First-principles data

PET-OMat-S (machine-learned potential) run on Al1 C2 Nb4 Zn1 (P-6m2) finished: G_H = 85.31 GPa, Young's modulus (Voigt–Reuss–Hill average) = 215.3 GPa, elastic constant C11 = 268.4 GPa, elastic constant C12 = 84.44 GPa, elastic constant C13 = 107.7 GPa, elastic constant C33 = 222.6 GPa
MACE-MPA-0 (machine-learned potential) run on Pt2TiTeSe5 (Cm), on the lattice of Pt2PdTeSe5 (remark: doubtful: it relaxed to a cell whose proportions differ from the given one's by over 8%) finished: G_H = 13.31 GPa, Young's modulus (Voigt–Reuss–Hill average) = 36.21 GPa, ν_VRH = 0.361, speed of sound (longitudinal, polycrystalline) = 2.824 km/s, transverse sound velocity v_t of the polycrystalline aggregate = 1.319 km/s, elastic Debye temperature θ_D = 155.1 K
SevenNet-0 (machine-learned potential) run on Mn14FeAl (Amm2) finished: G_H = 44.30 GPa, Young's modulus (Voigt–Reuss–Hill average) = 124.8 GPa, ν_VRH = 0.409, speed of sound (longitudinal, polycrystalline) = 5.983 km/s, transverse sound velocity v_t of the polycrystalline aggregate = 2.348 km/s, elastic Debye temperature θ_D = 356.2 K
r²SCAN run on NaCl-type UAs (remark: doubtful) finished: G_H = 35.29 GPa, Young's modulus (Voigt–Reuss–Hill average) = 90.34 GPa, elastic constant C11 = 189.5 GPa, elastic constant C12 = 7.94 GPa, elastic constant C44 = 16.41 GPa, ν_VRH = 0.280
PBEsol run on Cd1 Hg2 Te4 Zn1 (R3m) finished: G_H = 15.32 GPa, Young's modulus (Voigt–Reuss–Hill average) = 41.09 GPa, elastic constant C11 = 66.67 GPa, elastic constant C12 = 32.66 GPa, elastic constant C13 = 28.85 GPa, elastic constant C33 = 74.44 GPa
PET-OMat-S (machine-learned potential) run on Co7 Ta1 (Fm-3m) finished: G_H = 86.86 GPa, Young's modulus (Voigt–Reuss–Hill average) = 224.1 GPa, elastic constant C11 = 237.9 GPa, elastic constant C12 = 147.5 GPa, elastic constant C44 = 134.2 GPa, ν_VRH = 0.290
MACE-MPA-0 (machine-learned potential) run on Gd1 Ge1 Pd1 (P-62m) finished: G_H = 29.90 GPa, Young's modulus (Voigt–Reuss–Hill average) = 80.57 GPa, elastic constant C11 = 121.7 GPa, elastic constant C12 = 64.79 GPa, elastic constant C13 = 75.52 GPa, elastic constant C33 = 116.6 GPa
vdW-DF-cx run on Br1 F2 Rb1 (R-3m), in the CsBrF2 lattice finished: G_H = 2.11 GPa, Young's modulus (Voigt–Reuss–Hill average) = 5.79 GPa, elastic constant C11 = 12.88 GPa, elastic constant C12 = 3.64 GPa, elastic constant C13 = 5.23 GPa
MACE-MPA-0 (machine-learned potential) run on Co2 Nb1 Ta1 (P2_1/m) finished: G_H = 57.41 GPa, Young's modulus (Voigt–Reuss–Hill average) = 158.1 GPa, ν_VRH = 0.377, speed of sound (longitudinal, polycrystalline) = 5.062 km/s, transverse sound velocity v_t of the polycrystalline aggregate = 2.250 km/s, elastic Debye temperature θ_D = 311.1 K
PET-OMAD-S (machine-learned potential) run on Ag1 Mg1 Pt3 Si1 (R3m) finished: G_H = 69.60 GPa, Young's modulus (Voigt–Reuss–Hill average) = 183.8 GPa, elastic constant C11 = 279.5 GPa, elastic constant C12 = 118.1 GPa, elastic constant C13 = 112.3 GPa, elastic constant C33 = 292.0 GPa
CHGNet 0.3.0 (machine-learned potential) run on C1 Lu2 (R-3m), in the Y2C lattice finished: G_H = 11.89 GPa, Young's modulus (Voigt–Reuss–Hill average) = 30.78 GPa, elastic constant C11 = 94.78 GPa, elastic constant C12 = 34.57 GPa, elastic constant C13 = 11.91 GPa, elastic constant C33 = 14.50 GPa
PET-OMAD-S (machine-learned potential) run on Hf1 Pb1 Rh1 (Pnma) finished: G_H = 34.03 GPa, Young's modulus (Voigt–Reuss–Hill average) = 92.01 GPa, ν_VRH = 0.352, speed of sound (longitudinal, polycrystalline) = 3.312 km/s, transverse sound velocity v_t of the polycrystalline aggregate = 1.583 km/s, elastic Debye temperature θ_D = 195.6 K
PET-OMat-S (machine-learned potential) run on Hf1 Mo5 (Cmmm) finished: G_H = 87.96 GPa, Young's modulus (Voigt–Reuss–Hill average) = 232.4 GPa, ν_VRH = 0.321, speed of sound (longitudinal, polycrystalline) = 5.497 km/s, transverse sound velocity v_t of the polycrystalline aggregate = 2.822 km/s, elastic Debye temperature θ_D = 369.7 K
MACE-MPA-0 (machine-learned potential) run on Ba2 Ir1 Pt1 Sb2 (P-6m2) finished: G_H = 18.04 GPa, Young's modulus (Voigt–Reuss–Hill average) = 48.95 GPa, elastic constant C11 = 107.7 GPa, elastic constant C12 = 87.18 GPa, elastic constant C13 = 19.53 GPa, elastic constant C33 = 78.72 GPa
SevenNet-l3i5 (machine-learned potential) run on CrIn12 (Im-3) (remark: not the ground state) finished: G_H = 2.15 GPa, Young's modulus (Voigt–Reuss–Hill average) = 6.34 GPa, elastic constant C11 = 43.18 GPa, elastic constant C12 = 38.36 GPa, elastic constant C44 = 2.00 GPa, ν_VRH = 0.474
PET-OMat-S (machine-learned potential) run on EuNiPb3 (I4mm) finished: G_H = 8.01 GPa, Young's modulus (Voigt–Reuss–Hill average) = 22.74 GPa, elastic constant C11 = 69.95 GPa, elastic constant C12 = 36.57 GPa, elastic constant C13 = 37.65 GPa, elastic constant C33 = 64.33 GPa